First-principles data

HSE06 gives CdZn2Te3 (Cc) ((001) plane strained biaxially by +1.5%) a theoretical band-gap energy of 1.77 eV.

DD-r²SCANH predicts that LiKMoO4 (I-4) has a theoretical band-gap energy of 8.70 eV.